Calculated properties

RPBE//rev-vdW-DF2 gives the dissociation of adsorbed N$_2$H$_4$ into 2 adsorbed NH$_2$ on Ru(0001) with 5.9 preadsorbed CH$_3$ per nm² (simulation cell of 1.02 nm² in the surface plane) (remark: not checked against measurements) a ΔE of reaction with adsorbates at infinite separation of -1.75 eV. r²SCAN+rVV10 predicts that the etch step (*O)SiF3 + H2O(g) → *OH + SiF3(OH)(g) (H2O breaking the last Si-O back bond; once the site has reacted with 2 HF) on low-cristobalite SiO$_2$(101) with 4.9 NH$_2$ per square nanometre (periodic slab with a lateral area of 1.63 nm²) (remark: the surface is metastable, as it has a lower form) has a highest occupied energy level of the slab relative to vacuum after the reaction step and removal of any gaseous product of -6.01 eV, a bottom of the slab's unoccupied states relative to vacuum at the end of the step, with any evolved gas removed of -0.55 eV and a shift in the out-of-plane dipole per cell relative to the pre-step surface (positive toward vacuum, after reaction and loss of any volatile product) of 0.24 e Å. r²SCAN+rVV10//rev-vdW-DF2 predicts that Ni(CO)$_4$(g) + 2 O$_2$(g) → Ni(s) + 4 CO$_2$(g) (remark: this method missed its lab check, putting depositions too far uphill) has an electronic energy of reaction of -9.96 eV, a reaction free energy ΔG(T = 200 °C, p$_i$ = 1 bar for each gas) of -10.05 eV, a reaction free energy ΔG(T = 300 °C, p$_i$ = 1 bar for each gas) of -10.10 eV and a reaction free energy ΔG(T = 400 °C, p$_i$ = 1 bar for each gas) of -10.14 eV. LAK ΔSCF on r²SCAN geometries gives a Ga atom (with a share of the trapped electrons; neighbours O at 1.85, 1.90 and 1.92 Å; nearest metal Ga at 3.06 Å; 1.7 Å from the defect) at an O vacancy (charge 0; the missing O was bonded to 2 In and 2 Ga; nearest metals Ga at 1.7 Å, In at 2.3 Å, Ga at 2.4 Å, In at 2.5 Å and Ga at 3.5 Å) in a-InGaO (In:Ga = 3:1) (remark: not checked against measurements; a learned potential made the glass; the structure isn't a minimum in HSE06; it may ionize in a larger cell) a ΔBE(Ga 2p) relative to the Ga mean in the defect-free film of -1.33 eV. LDA on r²SCAN+rVV10 geometries predicts that a free-standing (001) film of 6 cation layers cut from antipolar orthorhombic (Pbca) Hf0.5Zr0.5O2 (indexed on a 10.0 × 5.2 × 5.1 Å cell, Hf and Zr in alternate planes, bare, doped with 1 La for Hf and 1 interstitial H per 53 Å² cell, dopants in the second cation layer) (remark: not checked against measurements) has a doping reaction energy (reactants: H$_2$O and hexagonal La$_2$O$_3$, by-product: monoclinic HfO$_2$) of -0.774 eV per La and a dopant-induced shift in the vacuum-level step ΔE$_{vac}$ (dopant side minus far side) of -0.04 eV. r²SCAN+rVV10 predicts that the band of the symmetric B-Cl stretch of Cl bonded to B (mixed with the motion of the slab's own bonds; Si-B stretch of B bonded to two Cl and Si; the lower in wavenumber of 2 such; one mode per cell) at the reacting site after the step BCl3(g) → BCl2* + Cl* (at two bonded surface atoms (bare Si and bare Si)) on Si(110) covered with hydrogen except at the reacting site (lateral cell size 1.3 nm²) (remark: not checked against measurements; the product may have lower forms; less sure, as it couples to atoms that were held) has an out-of-plane IR intensity per cell of 1.0 km/mol. LC-ωPBE-D3(BJ)/SMD//B3LYP-D4 with no outer waters predicts that the aqueous conversion of [Sc(C2H5O7P2)(H2O)4] (pentagonal bipyramidal, singlet, ligand bound by 3 phosphoryl O, protonated at alcohol O and phosphoryl O) to [Sc(C2H6O7P2)(OH)(H2O)3] (octahedral, singlet, ligand bound by 2 phosphoryl O, protonated at alcohol O and phosphoryl O ×2) (balanced by liquid water; ligand, in any protonation state: 1-hydroxyethane-1,1-diphosphonate) (remark: not checked against measurements) has a standard free energy change ΔG° at 25 °C of 5.1 kJ/mol. harmonic transition-state theory on RPBE//rev-vdW-DF2 predicts that the reaction Si3H8* → SiH3SiH2* + SiH3* on Si-terminated CoSi2(111) precovered with 3.6 CO per nm² (1.12 nm² cell) (remark: the reactant is unbound in this method, so this means little) has a log10 k$_{fwd}$ (s⁻¹) at 200 °C of -1.9, a log10 k$_{fwd}$ (s⁻¹) at 300 °C of 0.4 and a log10 k$_{fwd}$ (s⁻¹) at 400 °C of 2.1.